Calculated properties

* Ba<sub>4</sub>SbI<sub>5</sub> (C2/m, monoclinic): DFT-r2SCAN lattice parameter a 21.86 Å, lattice parameter b 5.102 Å, lattice constant c 9.781 Å, D<sub>calc</sub> 4.194 g/cc, average nearest-neighbor distance ⟨d<sub>NN</sub>⟩ 3.485 Å, β (conventional cell) 108.6 deg
* Zr<sub>4</sub>AsS<sub>5</sub> (C2/m, monoclinic): DFT-r2SCAN D<sub>calc</sub> 4.590 g/cc, average nearest-neighbor distance ⟨d<sub>NN</sub>⟩ 2.567 Å, lattice parameter a 16.04 Å, lattice parameter b 3.712 Å, lattice constant c 7.464 Å, β (conventional cell) 102.3 deg